First-principles data

compound  functional  a [Å]  b-axis lattice constant [Å]  lattice constant c [Å]  lattice parameter β [degrees]
antigorite (Mg$_{48}$Si$_{34}$O$_{147}$H$_{62}$)  DFT (PBE)  7.410  9.339  43.914  91.21